amorphous Ga-Zn oxide (Ga:Zn = 1:2), O atom (bonded to 2 Ga and 1 Zn; to 2 Ga and 2 Zn without the defect; 3.30 Å from the defect) at an O vacancy (charge 0; the missing O was bonded to 1 Ga and 2 Zn; nearest metals Ga at 1.5 Å, Zn at 1.6 Å, Zn at 2.0 Å, Ga at 3.1 Å and Zn at 3.6 Å)
functional: r²SCAN
remark: such values missed their lab check; a learned potential made the glass
C_Q(¹⁷O): 4.37 MHz
asymmetry η_Q of the quadrupole coupling tensor: 0.15

reaction Ni(cyclo[C(CHCH3)CHCHCHCH])* → Ni* + cyclo[C(CHCH3)CHCHCHCH]* on Ni/Si-terminated NiSi(111)
functional: harmonic transition-state theory on RPBE//rev-vdW-DF2
remark: the saddle has no imaginary mode on a rigid slab; the surface itself rearranges; the saddle is mainly another motion than the bond's breaking
200 °C forward rate constant, log10(k/s⁻¹): 0.0
300 °C forward rate constant, log10(k/s⁻¹): 2.1
400 °C forward rate constant, log10(k/s⁻¹): 3.7
log10(k_rev/s⁻¹) at 300 °C, per site at unit coverages: 6.5

diamond cubic Si (space group Fd-3m), substitutional silver dopant next to an interstitial hydrogen atom, charge -1, spin 1/2, about Cs symmetry, nucleus: Si with 3 Si at 2.32 to 2.36 Å and 1 Ag at 2.46 Å, with the most spin, mean of 2 alike
functional: HSE
remark: not fully relaxed; the isotropic part lacks core polarization
isotropic hyperfine constant a(²⁹Si): -135 MHz
silicon-29 dipolar hyperfine coupling constant (A∥ − A_iso)/2: -26.0 MHz

boron-doped wurtzite AlN (4.17% of cation sites), Al46B2N48 SQS (one configuration), (0001) film strained biaxially by -3%, homogeneous +P to -P or reverse switching through the layered hexagonal structure
functional: GGA-PBEsol
remark: the same calculation in r2SCAN+rVV10 missed its lab check; real films switch at far lower fields
intrinsic coercive field for forward switching, from the steepest slope of the energy path: 50.3 MV/cm
homogeneous-switching coercive field from the path's steepest slope, backward: 50.2 MV/cm

gaseous Rh(NMe2), name: (dimethylamido)rhodium
functional: ωB97X-D3(BJ)
zero-point energy E_ZP: 2.203 eV

amorphous In-Ga-Zn oxide (In:Ga:Zn = 4:2:3), O atom (bonded to 1 In and 2 Zn; to 1 In and 3 Zn without the defect; 3.32 Å from the defect) at an O vacancy (charge +2; the missing O was bonded to 1 In, 1 Ga and 1 Zn; nearest metals Zn at 2.0 Å, Ga at 2.5 Å, In at 2.5 Å, Zn at 3.2 Å and Ga at 3.6 Å)
functional: LAK on r²SCAN geometries
remark: such values missed their lab check; a learned potential made the glass; the sign means little, as η is near 1
C_Q(¹⁷O): -3.57 MHz

reduced-density amorphous InGaZnO4 (ρ = 4.75 g cm⁻³), O atom (bonded to 3 In and 1 Ga at 1.95 to 2.62 Å), quenched structure 5, no defects
functional: r²SCAN
remark: such values missed their lab check; a learned potential made the glass
C_Q(¹⁷O): -3.67 MHz
asymmetry η_Q of the quadrupole coupling tensor: 0.74

gaseous NBr2, name: nitrogen dibromide
functional: binary-encounter-Bethe (BEB) theory on Hartree-Fock orbitals with an ωB97M-V threshold
remark: not checked against measurements
total electron-impact ionization cross section at 10 eV: 0.0302 Å²
total electron-impact ionization cross section at 12 eV: 0.432 Å²
total electron-impact ionization cross section at 15 eV: 1.75 Å²
total electron-impact ionization cross section at 20 eV: 4.00 Å²
total electron-impact ionization cross section at 30 eV: 6.85 Å²
total electron-impact ionization cross section at 50 eV: 9.01 Å²

free-standing (111) slab of polar orthorhombic (Pca21) Hf0.5Zr0.5O2 with 5 cation layers, polar axis c, Hf and Zr in alternate planes, at -3% biaxial strain, with 1 × (OH⁻ added on the positive face and H⁺ added on the negative face) per 43 Å² cell
functional: one-shot HSE06 on r²SCAN+rVV10 orbitals and geometries
remark: not checked against measurements; rough, as the bare film leaves this phase
total-energy change per pair of compensating surface charges, relative to the bare film, with H2O consumed (negative if favored): -1.457 eV

SiO2(101) (α-cristobalite, single SiOH: 4.9 nm⁻²), N atom (in C6H18N3Sn; bonded to 2 C and Sn) of the adsorbed product of the step O-H* + Sn(NMe2)4 → O-Sn(NMe2)3* + HNMe2, surface coverage 0.61 nm⁻²
functional: r²SCAN+rVV10
remark: the product may have lower forms
internuclear distance of the nitrogen-carbon bond: 1.45 Å
internuclear distance of the nitrogen-tin bond: 2.02 Å
vertical position with respect to the top non-H surface atom prior to adsorption: 3.1 Å

bare Ru(0001), bis(2,4-dimethylpentadienyl)ruthenium adsorbed, 1.01 nm² cell
functional: r²SCAN+rVV10
remark: crowded by its periodic images; the adsorbed molecule has a nearly broken bond
adsorption energy of the intact molecule, negative when bound: -3.71 eV

free-standing HfO2 slab (parent phase: tetragonal P42/nmc, orientation: (100), cation layers: 8), Miller indices refer to a 3.6 × 3.6 × 5.2 Å cell, 1×2 supercell, clean surfaces
functional: r²SCAN on r²SCAN+rVV10 geometries
remark: not checked against measurements; it may have no barrier to the lower form; only metastable
surface energy σ (mean of both faces): 1.66 J/m2
energy above the bulk monoclinic (P21/c) polymorph: 622.2 meV per cation
magnitude of the vacuum-level offset between the two faces: 0.47 eV